Simulation summary

TM predicts that MgRuIrGe (F-43m) has a density of states within about 0.4 eV of the Fermi level of 0.434 states/eV per atom. r2SCAN+SOC gives Ca2PtAu (P4/mmm, No. 123) a density of states within about 0.4 eV of the Fermi level of 0.436 states/eV per atom. HSE12 predicts that Au_Cu in RuCo5Cu2 (P-6m2, No. 187) (25% Au) (remark: doubtful: the cells may be in different spin or electronic states, so their differences needn't come from the stated change) has a density of states within about 0.4 eV of the Fermi level of 0.290 states/eV per atom, a spin polarisation near the Fermi level of -17.88 %, a net spin moment of the cell of 23.79 μB and a largest spin moment on one atom of 2.362 μB. DFT (r2SCAN) predicts that neutral Ge_Sc (next to 2 As, 1 Ge and 3 Te) in Sc6GeAs2Te3 (P-1, No. 2) (36-atom cell) has a density of states within about 0.4 eV of the Fermi level of 0.353 states/eV per atom. DFT (PBEsol) predicts that Pd5InSe (P4/mmm, No. 123) has a density of states within about 0.4 eV of the Fermi level of 0.431 states/eV per atom. r2SCAN+SOC predicts that a neutral H interstitial in Hf4InN3 (P63/mmc) (48-atom cell) (remark: doubtful) has a density of states within about 0.4 eV of the Fermi level of 0.245 states/eV per atom. DFT (r2SCAN) gives Y2Cu3Al2 (C2/m, No. 12) a density of states within about 0.4 eV of the Fermi level of 0.556 states/eV per atom, a shear modulus (Hill average) of 39.05 GPa, a Young's modulus (Hill average) of 101.8 GPa, a Poisson's ratio (Hill average) of 0.304, a longitudinal speed of sound in a polycrystal of 5.018 km/s and a transverse speed of sound in a polycrystal of 2.662 km/s. DFT (PBEsol) predicts that RuPt (P4/nmm) has a density of states within about 0.4 eV of the Fermi level of 0.958 states/eV per atom. DFT (r2SCAN) predicts that C substituting for B in La2Pd6B (R-3m) (1 in 4) has a density of states within about 0.4 eV of the Fermi level of 0.314 states/eV per atom. r2SCAN+SOC gives neutral Sc_i in Sc5Sb4Se (Immm, No. 71) (30-atom cell) a density of states within about 0.4 eV of the Fermi level of 0.471 states/eV per atom. hybrid DFT (HSE06) predicts that Sr3Au2In7 (C2/m) has a density of states within about 0.4 eV of the Fermi level of 0.371 states/eV per atom. optB88-vdW predicts that Bi substituting for Zr (13-fold site) in Zr6ZnN (P-1) (1 in 18) has a density of states within about 0.4 eV of the Fermi level of 0.818 states/eV per atom. mBEEF gives neutral v_Nb (16-fold site) in Nb4SiC2 (Cmcm, No. 63) (42-atom cell) a density of states within about 0.4 eV of the Fermi level of 0.383 states/eV per atom. r2SCAN+D3(BJ)-ATM+SOC gives neutral B_i in Sr4ZnIn (P4/mmm, No. 123) (24-atom cell) a density of states within about 0.4 eV of the Fermi level of 0.748 states/eV per atom. DFT (PBEsol) gives P_Te (site 1 of 2) in Sc5BiTe4 (C2/m, No. 12) (1 in 12) a density of states within about 0.4 eV of the Fermi level of 0.599 states/eV per atom. DFT (PBEsol) gives neutral v_Y in Y2Pt4Al3Ge (P-4m2, No. 115) (30-atom cell) a density of states within about 0.4 eV of the Fermi level of 0.468 states/eV per atom.